Simulation summary

r2SCAN+D3(BJ) run on Bi2Te3 (Cm) finished: calculated band gap = 0.59 eV [expt.: Bi2Te3 (phase not stated): band gap 0.13 eV (single crystal, 298 K, indirect, from absorption edge shape, optical transmission)]